VMoN2 (vanadium molybdenum nitride) in P-6m2, hexagonal, -1% biaxial strain in the (0001) plane
functional: DFT (r2SCAN)
calculated band gap: 0.00 eV

KNb4O5F in P4/mmm, tetragonal
functional: DFT (PBEsol)
calculated band gap: 0.00 eV

YScAl2N4 in C2/m
functional: DFT (LDA)
calculated band gap: 0.58 eV

ordered Mg0.2Zn0.8O in I-4, tetragonal, +2% biaxial strain in the (001) plane
functional: HSE06@PBE
calculated band gap: 2.87 eV
experimental value: Mg0.2Zn0.8O (alloy, wurtzite, P63mc): optical gap = 3.75 eV (film, 300 K, nominal composition, Mg fraction 0.1725 by EDX, Tauc plot of absorption)

ordered ReS1.5Te0.5 in P3m1, trigonal, on the lattice of Nb2S3Te
functional: DFT (PBE)
calculated band gap: 0.00 eV

ThSb2 (thorium antimonide) in P4/nmm, tetragonal, -0.75% biaxial strain in the (110) plane
functional: DFT (r2SCAN)
calculated band gap: 0.00 eV

ordered Ge0.375Si0.625 in Cmm2, orthorhombic, +1.6% uniaxial strain along [010]
functional: DFT (PBEsol)
calculated band gap: 0.30 eV

ZnPtF6 (zinc platinum fluoride) in R-3, rhombohedral, +1% uniaxial strain along [11-20], other dimensions held
functional: HSE06@PBE
calculated band gap: 4.31 eV

Ta2Cr3CN4 in P3m1, trigonal
functional: DFT (PBE)
calculated band gap: 0.00 eV

ordered LiI0.75Cl0.25 in Pm-3m, cubic
functional: LAK
calculated band gap: 5.02 eV

VSiC2 in P6_3mc, hexagonal, -0.75% uniaxial strain along [1-100]
functional: DFT (PBEsol)
calculated band gap: 0.00 eV

ordered Ga0.8Al0.2P in Imm2, orthorhombic, -3.6% biaxial strain in the (001) plane
functional: DFT (PBE)
calculated band gap: 1.24 eV